We ran optB88-vdW//rev-vdW-DF2 on chd adsorbed on Al/Ru-terminated RuAl(110) (chd: 1,3-cyclohexadiene) (remark: the same calculation in rev-vdW-DF2 missed its lab check on binding energies) and found that its ΔG_ads (harmonic approximation, 200 °C, 10 Pa) is -0.66 eV, its ΔG_ads (harmonic approximation, 300 °C, 10 Pa) is -0.39 eV and its ΔG_ads (harmonic approximation, 400 °C, 10 Pa) is -0.11 eV.